First-principles data

crystal, symmetry, theory, result
Cs6MgCl8, Fm-3m, r2SCAN+rVV10, 5p orbital population per Cs atom (occupied states) 6.0; Cs 5p-band center vs. VBM (occupied states) -6.14 eV; 3p orbital population per Cl atom (occupied states) 5.8; Cl 3p-band center vs. VBM (occupied states) -0.67 eV
Ag2 F5 Mg1, Pbcn, r2SCAN meta-GGA, 4d orbital population per Ag atom (occupied states) 9.6; band center ε_4d − EF of occupied Ag states -2.05 eV; 2p orbital population per F atom (occupied states) 5.7; band center ε_2p − EF of occupied F states -3.48 eV
InCrO4Cl, C2/m, r2SCAN meta-GGA, 5s orbital population per In atom (occupied states) 0.6; In 5s-band center vs. VBM (occupied states) -5.27 eV; 5p orbital population per In atom (occupied states) 0.7; In 5p-band center vs. VBM (occupied states) -3.33 eV; 3d orbital population per Cr atom (occupied states) 3.9; Cr 3d-band center vs. VBM (occupied states) -3.69 eV
Hf1 Mg2 Ti1, R3m, r2SCAN meta-GGA, 5d orbital population per Hf atom (occupied states) 3.3; band center ε_5d − EF of occupied Hf states -1.77 eV; 3d orbital population per Ti atom (occupied states) 2.9; band center ε_3d − EF of occupied Ti states -1.30 eV
MgTl2Po2, Ibam, r2SCAN+rVV10, 6s orbital population per Tl atom (occupied states) 1.9; Tl 6s-band center vs. VBM (occupied states) -5.08 eV; 6p orbital population per Tl atom (occupied states) 1.2; Tl 6p-band center vs. VBM (occupied states) -2.90 eV; 6p orbital population per Po atom (occupied states) 4.6; Po 6p-band center vs. VBM (occupied states) -1.73 eV
Ba3 Bi2 In9, Immm, r2SCAN meta-GGA, 5p orbital population per Ba atom (occupied states) 6.0; band center ε_5p − EF of occupied Ba states -14.13 eV; 5s orbital population per In atom (occupied states) 1.3; band center ε_5s − EF of occupied In states -5.30 eV; 5p orbital population per In atom (occupied states) 2.2; band center ε_5p − EF of occupied In states -2.69 eV
Br8 In3 Tl1, C2/m, r2SCAN+rVV10, 6s orbital population per Tl atom (occupied states) 2.0; Tl 6s-band center vs. VBM (occupied states) -3.64 eV; 6p orbital population per Tl atom (occupied states) 0.7; 5s orbital population per In atom (occupied states) 1.3; In 5s-band center vs. VBM (occupied states) -3.71 eV; 5p orbital population per In atom (occupied states) 1.2
C₁₂H₂₀Cl₂PdS₂, P1̄, r2SCAN+rVV10, 4d orbital population per Pd atom (occupied states) 8.9; Pd 4d-band center vs. VBM (occupied states) -1.79 eV; 2p orbital population per C atom (occupied states) 3.2; 1s orbital population per H atom (occupied states) 0.7; H 1s-band center vs. VBM (occupied states) -5.28 eV; 3p orbital population per S atom (occupied states) 3.9
Au1 Br1 Te2, Cm, r2SCAN+rVV10, 4p orbital population per Br atom (occupied states) 5.5; band center ε_4p − EF of occupied Br states -2.62 eV
La3 S7 Sc2, Cm, r2SCAN meta-GGA, 5d orbital population per La atom (occupied states) 1.8; 4f orbital population per La atom (occupied states) 0.2; band center ε_4f − EF of occupied La states -3.34 eV; 3d orbital population per Sc atom (occupied states) 1.6; 3p orbital population per S atom (occupied states) 4.7; band center ε_3p − EF of occupied S states -4.04 eV
In1 Pd1 Sc2, P4/mmm, r2SCAN meta-GGA, 3d orbital population per Sc atom (occupied states) 1.8; band center ε_3d − EF of occupied Sc states -2.08 eV; 4d orbital population per Pd atom (occupied states) 9.3; band center ε_4d − EF of occupied Pd states -3.71 eV; 5s orbital population per In atom (occupied states) 1.2; band center ε_5s − EF of occupied In states -5.91 eV
Cs3K2OsO6, C2/m, r2SCAN meta-GGA, 5p orbital population per Cs atom (occupied states) 5.9; band center ε_5p − EF of occupied Cs states -9.70 eV; 3p orbital population per K atom (occupied states) 5.9; band center ε_3p − EF of occupied K states -14.15 eV; 5d orbital population per Os atom (occupied states) 4.9; band center ε_5d − EF of occupied Os states -6.16 eV
TlPbPS4, P21/m, r2SCAN+rVV10, 3p orbital population per P atom (occupied states) 2.8; 3p orbital population per S atom (occupied states) 4.5; S 3p-band center vs. VBM (occupied states) -2.19 eV
Ga2 La1 Mg1 Pt4, R3̄m, r2SCAN meta-GGA, 4s orbital population per Ga atom (occupied states) 1.2; band center ε_4s − EF of occupied Ga states -7.31 eV; 4p orbital population per Ga atom (occupied states) 2.4; band center ε_4p − EF of occupied Ga states -3.93 eV
Nb3 Te4, P6₃/m, r2SCAN+rVV10, 4d orbital population per Nb atom (occupied states) 4.4; band center ε_4d − EF of occupied Nb states -2.35 eV; 5s orbital population per Te atom (occupied states) 1.7; band center ε_5s − EF of occupied Te states -11.81 eV; 5p orbital population per Te atom (occupied states) 4.2; band center ε_5p − EF of occupied Te states -3.54 eV
Pd3AuAs8, R-3, r2SCAN meta-GGA, 4d orbital population per Pd atom (occupied states) 9.0; band center ε_4d − EF of occupied Pd states -4.26 eV; 5d orbital population per Au atom (occupied states) 9.3; band center ε_5d − EF of occupied Au states -5.86 eV; 4s orbital population per As atom (occupied states) 1.7; band center ε_4s − EF of occupied As states -11.22 eV
Au3 La2 Sr1, P4/mmm, r2SCAN meta-GGA, 5d orbital population per La atom (occupied states) 2.3; band center ε_5d − EF of occupied La states -2.44 eV; 4f orbital population per La atom (occupied states) 0.2; band center ε_4f − EF of occupied La states -2.27 eV; 5d orbital population per Au atom (occupied states) 9.6; band center ε_5d − EF of occupied Au states -4.78 eV
Er1 O2 Se1 Tm1, P2₁/m, r2SCAN meta-GGA, 4p orbital population per Se atom (occupied states) 4.8; Se 4p-band center vs. VBM (occupied states) -1.47 eV
Br8 Nb1 Rb3, P6₃mc, r2SCAN+rVV10, 4p orbital population per Rb atom (occupied states) 6.0; Rb 4p-band center vs. VBM (occupied states) -9.86 eV; 4d orbital population per Nb atom (occupied states) 3.6; 4p orbital population per Br atom (occupied states) 5.4; Br 4p-band center vs. VBM (occupied states) -2.13 eV
As1 Au1 Se1, P1, r2SCAN meta-GGA, 5d orbital population per Au atom (occupied states) 9.6; band center ε_5d − EF of occupied Au states -4.55 eV; 4s orbital population per As atom (occupied states) 1.8; band center ε_4s − EF of occupied As states -10.90 eV; 4p orbital population per As atom (occupied states) 3.3; band center ε_4p − EF of occupied As states -3.89 eV
Al9 Ca2 Pd3, C2/c, r2SCAN meta-GGA, 4d orbital population per Pd atom (occupied states) 9.3; band center ε_4d − EF of occupied Pd states -4.37 eV; 3p orbital population per Al atom (occupied states) 2.3; band center ε_3p − EF of occupied Al states -3.46 eV
Ag1 Au2 Mg8, C2/m, r2SCAN meta-GGA, 4d orbital population per Ag atom (occupied states) 9.9; band center ε_4d − EF of occupied Ag states -5.15 eV; 5d orbital population per Au atom (occupied states) 9.8; band center ε_5d − EF of occupied Au states -5.40 eV
As1 Pd1 Ti1, Pnma, r2SCAN meta-GGA, 3d orbital population per Ti atom (occupied states) 2.9; band center ε_3d − EF of occupied Ti states -2.18 eV; 4d orbital population per Pd atom (occupied states) 9.2; band center ε_4d − EF of occupied Pd states -4.13 eV; 4s orbital population per As atom (occupied states) 1.5; band center ε_4s − EF of occupied As states -12.74 eV
Ba1 Cu1 Te3 Y1, Cmcm, r2SCAN+rVV10, 5p orbital population per Ba atom (occupied states) 6.0; Ba 5p-band center vs. VBM (occupied states) -13.70 eV; 4d orbital population per Y atom (occupied states) 1.9; 3d orbital population per Cu atom (occupied states) 9.8; Cu 3d-band center vs. VBM (occupied states) -2.18 eV; 5s orbital population per Te atom (occupied states) 1.8